r2SCAN gives the (0 0 1) surface plane of barium cobalt nitride Ba<sub>2</sub>CoN<sub>2</sub> (I4/mmm, tetragonal) (6.3 Å thick layer) (remark: doubtful) an orbital magnetic moment of the most magnetic element of 0.105 Bohr magnetons. r2SCAN gives ZrMnZn2Cu2 (Imm2) an orbital magnetic moment of the most magnetic element of 0.007 Bohr magnetons, a ZrMnZn<sub>4</sub>–ZrMnCu<sub>4</sub> mixing energy (F-43m endmembers as reference) of -43.72 meV atom⁻¹, a ν<sub>VRH</sub> of 0.290, a longitudinal sound velocity v<sub>l</sub> (polycrystalline) of 5.137 km s⁻¹, a S-wave velocity of the polycrystalline material of 2.795 km s⁻¹ and an elastic Debye temperature θ<sub>D</sub> of 381.3 K. r2SCAN predicts that Nb4CrFeB4 (P4/m) has an orbital magnetic moment of the most magnetic element of 0.054 Bohr magnetons, a Nb<sub>2</sub>FeB<sub>2</sub>–Nb<sub>2</sub>CrB<sub>2</sub> mixing energy (P4/mbm endmembers as reference) of -6.336 meV atom⁻¹, a ν<sub>VRH</sub> of 0.210, a longitudinal sound velocity v<sub>l</sub> (polycrystalline) of 8.149 km s⁻¹, a S-wave velocity of the polycrystalline material of 4.940 km s⁻¹ and an elastic Debye temperature θ<sub>D</sub> of 721.6 K. r²SCAN+rVV10 gives an atomically thin sheet of chromium gallium sulfide CrGa<sub>2</sub>S<sub>4</sub> (P-3m1, trigonal) (thickness 1 layer) (remark: doubtful) an orbital magnetic moment of the most magnetic element of -0.019 Bohr magnetons.